Computed values

| crystal | case | method | remark | result |
|---|---|---|---|---|
| dried a-SiO2 slab with a free OH coverage of 1.4 nm⁻² and strained Si exposed at the surface | C atom (bonded to 3 H and C) of intact adsorbed BuOH, coverage 0.69 per nm² | r²SCAN+rVV10 | one small patch, and a learned potential made the glass; the surface is metastable, as it has a lower form | d_C-H 1.09 Å; r(C-C) 1.52 Å; height above the topmost non-hydrogen atom of the adsorbate-free surface -0.1 Å |
| bare Mo(110) surface | C atom (bonded to 3 H and S) of intact adsorbed MeSO3H, coverage 0.89 per nm² | r²SCAN+rVV10 | at best metastable, as a reacted form is lower | d_C-H 1.09 Å; d_C-S 1.75 Å; height above the topmost non-hydrogen atom of the adsorbate-free surface 4.7 Å |
| Ru(0001), with a quarter layer of O in hcp hollows (2×2) | C atom (bonded to H, 2 C and Ru; one of 5 alike) of intact adsorbed (2,4-dimethylpentadienyl)(ethylcyclopentadienyl)ruthenium, coverage 0.99 per nm² | r²SCAN+rVV10 | - | d_C-H 1.09 Å; r(C-C) 1.42 Å; d_C-Ru 2.21 Å; height above the topmost non-hydrogen atom of the adsorbate-free surface 2.7 Å |
| (2×1)-reconstructed Si(100) surface with one Si–OH and one Si–H per dimer, all Si–OH on the same side of the row | C atom (in C11H24N3Zr; bonded to H, 2 C and Zr; one of 5 alike) of reacted ZrCp(NMe2)3 (turned into C11H24N3Zr (with H from the slab, on O)), coverage 0.85 per nm² | r²SCAN+rVV10 | other products may be lower | d_C-H 1.08 Å; r(C-C) 1.41 Å; d_C-Zr 2.52 Å; height above the topmost non-hydrogen atom of the adsorbate-free surface 2.8 Å |
| bare Ir(111) surface | C atom (bonded to H and 2 C, and to Ir of the surface; one of 2 alike) of intact adsorbed Pt(MeCp)Me3, coverage 0.98 per nm² | r²SCAN+rVV10 | - | d_C-H 1.09 Å; shortest C–C bond length 1.48 Å; max. C-C bond distance 1.52 Å; r(C_ads–Ir_surf) 2.15 Å; height above the topmost non-hydrogen atom of the adsorbate-free surface 2.2 Å |
| hydroxylated monoclinic HfO2(-111) surface (2.3 terminal OH/nm², 2.3 bridging OH/nm²) | C atom (bonded to H and 3 F) of intact adsorbed CHF3, coverage 0.76 per nm² | r²SCAN+rVV10 | - | d_C-H 1.09 Å; min. C-F bond distance 1.32 Å; longest C-F bond distance 1.39 Å; height above the topmost non-hydrogen atom of the adsorbate-free surface 1.3 Å |
| amorphous Al2O3 bearing 7.2 OH groups per square nanometer | C atom (bonded to H, N and C; one of 2 alike) of intact adsorbed pyridine, coverage 0.90 per nm² | r²SCAN+rVV10 | one small patch, and a learned potential made the glass; the surface is metastable, as it has a lower form | d_C-H 1.09 Å; d_C-N 1.34 Å; r(C-C) 1.38 Å; height above the topmost non-hydrogen atom of the adsorbate-free surface 0.9 Å |
| bare (100)-oriented germanium surface with asymmetric dimers in a primitive (2×2) pattern | C atom (bonded to H and 2 O) of intact adsorbed HCOOH, coverage 0.78 per nm² | r²SCAN+rVV10 | - | d_C-H 1.10 Å; min. C-O bond distance 1.23 Å; longest C-O bond distance 1.29 Å; height above the topmost non-hydrogen atom of the adsorbate-free surface 1.0 Å |